With DFT (r2SCAN), we obtain for substitutional Ni on Cu sites at the (112)[1-10] symmetric tilt grain boundary of θ-phase CuAl2 (most stable site, one solute atom per 0.83 nm²) a shortest Ni-Al distance from the solute of 2.40 Å, a shortest Ni-Cu distance from the solute of 2.53 Å and a Voronoi atomic volume of segregated Ni of 12.0 Å3.